DFT results

Q: What does RPBE give for the (001) surface of HfTa3B4 in Pmm2 (slab: large)?
A: The adsorption energy of H by RPBE is -0.904 eV.

Task: estimate the RPBE result for the (001) CoLa₃Sn₇ surface in No. 38.
Answer: adsorption energy of H by RPBE -0.18 eV, adsorption energy of OH by RPBE -1.43 eV and adsorption energy of H less that of OH by RPBE 1.25 eV

Q: What does RPBE give for the (110) L21 AgAuZn₂ surface?
A: The adsorption energy of H by RPBE is 0.28 eV, the adsorption energy of OH by RPBE is -0.08 eV and the adsorption energy of H less that of OH by RPBE is 0.36 eV.

Q: What does RPBE give for the (100) rock-salt NZr surface in No. 225?
A: The adsorption energy of H by RPBE is -0.02 eV.